First-principles data

formula	case	functional	remark	initial-state O 1s core-level shift (CLS) from the mean O binding energy in the defect-free film [eV]	initial-state contribution to the O 1s binding energy shift, referenced to the same atom with no defect present [eV]
InGaZnO₄ (amorphous, quench rate = 270 K/ps)	O atom (bonded to 1 Ga and 2 Zn; 3.64 Å from the defect) at interstitial H (charge -1; as a hydroxyl; nearest metals Ga at 2.4 Å, In at 2.6 Å, In at 2.6 Å, Zn at 3.0 Å and Ga at 3.2 Å)	r2SCAN	not checked against measurements; a learned potential made the glass; it may ionize in a larger cell; metals trap two of the electrons, and in HSE06 such forms are almost never as stable as charge +1; includes a lasting rearrangement of the glass; without the cell's charged background, about 0.2 eV higher per unit of positive charge; with the core hole its sign may differ	-0.70	-0.18